First-principles data

Crystal & Symmetry & System & Functional & Remark & Result & experimental value \\
\hline
Na2MnSnS4 & I-4 & - & DD-PBE0 & doubtful: the result may have an error that comes from the set-up or the analysis & onset of strong absorption (10 per μm) 2.932 eV & - \\
cubic Fr$_{2}$TeCl$_{6}$ & Fm$\bar{3}$m, #225 & +2.4% biaxial strain in the (110) plane & LAK & - & onset of strong absorption (10 per μm) 3.213 eV; reflectance at 589 nm 12.83 %; refractive index at 589 nm 2.116; extinction coefficient at 589 nm 0.000; refractive index at 193 nm 0.280; extinction coefficient at 193 nm 0.633 & - \\
trigonal K$_{2}$SrPbSn$_{2}$O$_{7}$ & P3, #143 & - & LAK & - & onset of strong absorption (10 per μm) 3.409 eV; reflectance at 589 nm 10.06 %; refractive index at 589 nm 1.929; extinction coefficient at 589 nm 0.000; refractive index at 193 nm 1.636; extinction coefficient at 193 nm 0.763 & - \\
rhombohedral VCoNiSi$_{3}$ & R3m, #160 & +2.25% uniaxial strain along [1-100] & MN15 & - & onset of strong absorption (10 per μm) 2.733 eV; reflectance at 589 nm 42.44 %; refractive index at 589 nm 4.739; extinction coefficient at 589 nm 0.000; refractive index at 193 nm 2.360; extinction coefficient at 193 nm 3.006 & - \\
gamma-tellurium dioxide & P2$_{1}$2$_{1}$2$_{1}$, #19 & -1% uniaxial strain along [001] & SG4 & - & onset of strong absorption (10 per μm) 3.290 eV; reflectance at 589 nm 19.88 %; refractive index at 589 nm 2.609; extinction coefficient at 589 nm 0.000; refractive index at 193 nm 2.010; extinction coefficient at 193 nm 1.688 & unstrained TeO2 (phase not stated): refractive index = 2.26 (at 633 nm, circularly polarised light) \\
GeH4 & C2/c & - & HSE06 & - & onset of strong absorption (10 per μm) 4.067 eV; reflectance at 589 nm 11.64 %; refractive index at 589 nm 2.036; extinction coefficient at 589 nm 0.000; refractive index at 193 nm 1.750; extinction coefficient at 193 nm 1.129 & - \\
4H-tin disulfide & - & at 8 GPa & TASK & - & onset of strong absorption (10 per μm) 2.961 eV; reflectance at 589 nm 24.80 %; refractive index at 589 nm 2.984; extinction coefficient at 589 nm 0.005; refractive index at 193 nm 3.239; extinction coefficient at 193 nm 1.669 & SnS2 (P-3m1) at ambient pressure: refractive index = 2.16 (at 589 nm, least principal value) \\
wolframite InTaO4 & P2/c & - & PBEsol & - & onset of strong absorption (10 per μm) 4.087 eV; reflectance at 589 nm 16.47 %; refractive index at 589 nm 2.366; extinction coefficient at 589 nm 0.000; refractive index at 193 nm 1.913 & - \\
tetragonal Ba$_{3}$ZnAs$_{2}$O & P4/mmm, #123 & - & PBE0 & - & onset of strong absorption (10 per μm) 2.760 eV; reflectance at 589 nm 19.22 %; refractive index at 589 nm 2.549; extinction coefficient at 589 nm 0.166; refractive index at 193 nm 1.947; extinction coefficient at 193 nm 1.701 & - \\
monoclinic Ga$_{8}$N$_{2}$AsP$_{3}$Sb$_{2}$ & C2, #5 & - & r2SCANh & - & onset of strong absorption (10 per μm) 2.555 eV; reflectance at 589 nm 33.73 %; refractive index at 589 nm 3.766; extinction coefficient at 589 nm 0.135; refractive index at 193 nm 1.895; extinction coefficient at 193 nm 2.576 & - \\
tetragonal LiSbO$_{2}$ & P4/nmm, #129 & - & TPSS & - & onset of strong absorption (10 per μm) 1.217 eV; reflectance at 589 nm 20.41 %; refractive index at 589 nm 2.496; extinction coefficient at 589 nm 0.568; refractive index at 193 nm 1.684; extinction coefficient at 193 nm 1.439 & - \\
hexagonal Mg$_{2}$In$_{2}$O$_{5}$ & P6$_{3}$/mmc, #194 & - & HSE06 & - & onset of strong absorption (10 per μm) 4.072 eV; reflectance at 589 nm 9.062 %; refractive index at 589 nm 1.861; extinction coefficient at 589 nm 0.000; refractive index at 193 nm 1.916; extinction coefficient at 193 nm 0.409 & - \\
TlZnI3 & C2/m & - & r2SCAN & - & onset of strong absorption (10 per μm) 3.607 eV; reflectance at 589 nm 16.74 %; refractive index at 589 nm 2.385; extinction coefficient at 589 nm 0.000; refractive index at 193 nm 1.623; extinction coefficient at 193 nm 1.254 & - \\
monoclinic LuGaCl$_{6}$ & C2, #5 & - & r2SCAN+D3(BJ) & - & onset of strong absorption (10 per μm) 4.462 eV; reflectance at 589 nm 9.781 %; refractive index at 589 nm 1.910; extinction coefficient at 589 nm 0.000; refractive index at 193 nm 2.556; extinction coefficient at 193 nm 0.320 & - \\
trigonal Lu$_{2}$Ge$_{2}$O$_{5}$ & P$\bar{3}$m1, #164 & on the lattice of Sc2Ge2O5 & r2SCAN & doubtful: the k-mesh, or the interpolation on it, may be too coarse & onset of strong absorption (10 per μm) 2.574 eV & - \\
cubic CaGeTe$_{2}$ & Fd$\bar{3}$m, #227 & - & WC & - & onset of strong absorption (10 per μm) 1.852 eV; reflectance at 589 nm 50.48 %; refractive index at 589 nm 5.570; extinction coefficient at 589 nm 1.352; refractive index at 193 nm 0.635; extinction coefficient at 193 nm 1.450 & - \\
Sr2SnO4 & P42/ncm & -1% uniaxial strain along [001] & PBEsol & - & onset of strong absorption (10 per μm) 4.041 eV; reflectance at 589 nm 12.55 %; refractive index at 589 nm 2.098; extinction coefficient at 589 nm 0.000; refractive index at 193 nm 2.307; extinction coefficient at 193 nm 0.914 & - \\
monoclinic Ba$_{2}$GeS$_{3}$ & C2/c, #15 & - & rSCAN & - & onset of strong absorption (10 per μm) 3.030 eV; reflectance at 589 nm 22.14 %; refractive index at 589 nm 2.777; extinction coefficient at 589 nm 0.000; extinction coefficient at 193 nm 1.271 & - \\
trigonal silicon carbide & P3m1, #156 & - & MVS & - & onset of strong absorption (10 per μm) 5.276 eV; reflectance at 589 nm 19.42 %; refractive index at 589 nm 2.576; extinction coefficient at 589 nm 0.000; refractive index at 193 nm 3.748; extinction coefficient at 193 nm 0.933 & SiC (4H, P63mc): refractive index = 2.7 (298 K) \\
monoclinic CsRbI$_{2}$O$_{6}$ & Pm, #6 & on the lattice of CsKI2O6 & r2SCAN & - & onset of strong absorption (10 per μm) 3.891 eV; reflectance at 589 nm 11.31 %; refractive index at 589 nm 2.013; extinction coefficient at 589 nm 0.000; refractive index at 193 nm 1.828; extinction coefficient at 193 nm 0.692 & - \\
paraelectric PbBi$_{2}$Ta$_{2}$O$_{9}$ & - & - & SCAN & - & onset of strong absorption (10 per μm) 3.864 eV; reflectance at 589 nm 19.93 %; refractive index at 589 nm 2.613; extinction coefficient at 589 nm 0.000; refractive index at 193 nm 2.373; extinction coefficient at 193 nm 1.957 & - \\
BaLi2SiS3Se & P1 & - & PBEsol & doubtful: it relaxed to a cell whose proportions differ from the given one's by over 8% & onset of strong absorption (10 per μm) 3.757 eV; reflectance at 589 nm 18.55 %; refractive index at 589 nm 2.513; extinction coefficient at 589 nm 0.000; refractive index at 193 nm 2.368; extinction coefficient at 193 nm 1.889 & - \\
AgSbS2 & Pnma & - & rev-vdW-DF2 & - & onset of strong absorption (10 per μm) 1.656 eV; reflectance at 589 nm 44.67 %; refractive index at 589 nm 4.551; extinction coefficient at 589 nm 1.446; refractive index at 193 nm 1.528; extinction coefficient at 193 nm 1.735 & - \\
SnZnAg$_{2}$STe$_{3}$ & Cm, no. 8 & - & mTASK & - & onset of strong absorption (10 per μm) 1.715 eV; reflectance at 589 nm 23.07 %; refractive index at 589 nm 2.667; extinction coefficient at 589 nm 0.648; refractive index at 193 nm 2.122; extinction coefficient at 193 nm 1.766 & - \\